| formula | symmetry | method | remark | ΔH$_{mix}$ relative to Ag$_{4}$TeSe$_{5}$ (I4/m) and Ag$_{4}$TeS$_{5}$ (I4/m) [meV/atom] |
|---|---|---|---|---|
| ordered Ag$_{2}$Te$_{0.5}$Se$_{1.5}$S | Cm, #8 | PET-OMat-S (machine-learned potential) | doubtful: the cell and its end members may not have kept one structure | 3.927 |
| ordered Ag$_{2}$Te$_{0.5}$Se$_{0.5}$S$_{2}$ | Cm, #8 | BEEF-vdW | doubtful: it includes the strain energy of another functional's geometry | 2.129 |